{"formula": "Pd7Sb", "sg": "Fm-3m", "xc": "PBEsol", "softest optical mode frequency at q = 0 (negative if unstable) [1/cm]": 53.02, "electron-phonon mass enhancement parameter λ": 0.291, "electronic MFP λe (T = 300 K) [nm]": 4.176}
{"formula": "ZrPtNi4 intermetallic", "sg": "F-43m", "case": "under 7.5 GPa pressure", "xc": "LDA", "calculated VBM–CBM gap [eV]": 0.00}